{"compound": "Mg₃Al₈", "space_group": "C2/m", "method": "r²SCAN", "wavelength of the reflectance dip [nm]": 710, "minimum reflectance of the dip [%]": 81}